GaIn2PSb2 in P3m1, no. 156 | r²SCAN+D4 (remark: doubtful) | elastic stiffness c44 26.19 GPa | isotropic Poisson ratio (VRH) 0.290 | Vickers hardness HV from an empirical formula 4.005 GPa | longitudinal wave speed cL in a polycrystal 4.084 km s⁻¹ | transverse elastic wave velocity in the polycrystal 2.220 km s⁻¹ | Debye temperature ΘD from the average sound velocity 238.6 K
Al4GaInN6 in P3m1, no. 156 | MACE-MPA-0+D3(BJ) (machine-learned potential) | elastic stiffness c44 67.81 GPa
YLaAl2O6 in P-3m1 | MACE-MPA-0 (machine-learned potential) | elastic stiffness c44 114.7 GPa | isotropic Poisson ratio (VRH) 0.389
AlZnAu in F-43m, no. 216 | GGA-PBE | elastic stiffness c44 19.70 GPa | isotropic Poisson ratio (VRH) 0.424 | longitudinal wave speed cL in a polycrystal 3.619 km s⁻¹ | transverse elastic wave velocity in the polycrystal 1.317 km s⁻¹ | Debye temperature ΘD from the average sound velocity 167.6 K
CuNi5Ru in P-6m2, no. 187 | SevenNet-l3i5 (machine-learned potential) | elastic stiffness c44 46.75 GPa | isotropic Poisson ratio (VRH) 0.352 | longitudinal wave speed cL in a polycrystal 5.342 km s⁻¹ | transverse elastic wave velocity in the polycrystal 2.554 km s⁻¹ | Debye temperature ΘD from the average sound velocity 379.0 K
Ga2InAlO6 in R3, no. 146 | MACE-MPA-0 (machine-learned potential) | elastic stiffness c44 72.33 GPa | isotropic Poisson ratio (VRH) 0.307 | longitudinal wave speed cL in a polycrystal 7.014 km s⁻¹ | transverse elastic wave velocity in the polycrystal 3.704 km s⁻¹ | Debye temperature ΘD from the average sound velocity 564.8 K
SnGe5N8 in R-3m, no. 166 | PET-OMat-S+D3(BJ) (machine-learned potential) | elastic stiffness c44 137.3 GPa
InB4Sb5 in R3m | MACE-MPA-0 (machine-learned potential) | elastic stiffness c44 19.00 GPa | isotropic Poisson ratio (VRH) 0.352 | longitudinal wave speed cL in a polycrystal 4.475 km s⁻¹ | transverse elastic wave velocity in the polycrystal 2.138 km s⁻¹ | Debye temperature ΘD from the average sound velocity 258.7 K
PbTiN2 in R-3m | MACE-MPA-0 (machine-learned potential) | elastic stiffness c44 60.51 GPa
Ni2PtFe in P4mm, no. 99 | EAM (force field) | elastic stiffness c44 99.87 GPa | isotropic Poisson ratio (VRH) 0.368 | longitudinal wave speed cL in a polycrystal 4.300 km s⁻¹ | transverse elastic wave velocity in the polycrystal 1.966 km s⁻¹ | Debye temperature ΘD from the average sound velocity 290.3 K
Li2CaI4 in P-42m | PET-OMAD-S (machine-learned potential) | elastic stiffness c44 3.40 GPa
AlGa3Sb2As2 in P-4m2, no. 115 | SevenNet-l3i5 (machine-learned potential) | elastic stiffness c44 28.54 GPa
Mo3Sb2 in R-3m, no. 166 | MACE-MPA-0 (machine-learned potential) | elastic stiffness c44 29.36 GPa | isotropic Poisson ratio (VRH) 0.352 | longitudinal wave speed cL in a polycrystal 3.837 km s⁻¹ | transverse elastic wave velocity in the polycrystal 1.832 km s⁻¹ | Debye temperature ΘD from the average sound velocity 229.0 K
LaTe in Fm-3m, no. 225, in the LaSe lattice | r²SCAN | elastic stiffness c44 1.83 GPa | isotropic Poisson ratio (VRH) 0.386
Y4P2O3 in P-6m2, no. 187 | MACE-MPA-0 (machine-learned potential) | elastic stiffness c44 25.72 GPa | isotropic Poisson ratio (VRH) 0.344 | longitudinal wave speed cL in a polycrystal 5.758 km s⁻¹ | transverse elastic wave velocity in the polycrystal 2.806 km s⁻¹ | Debye temperature ΘD from the average sound velocity 354.6 K
Mg2PCl in P3m1, no. 156 | PET-MAD-S 1.6 (machine-learned potential) | elastic stiffness c44 11.38 GPa | isotropic Poisson ratio (VRH) 0.326 | longitudinal wave speed cL in a polycrystal 6.085 km s⁻¹ | transverse elastic wave velocity in the polycrystal 3.092 km s⁻¹ | Debye temperature ΘD from the average sound velocity 371.1 K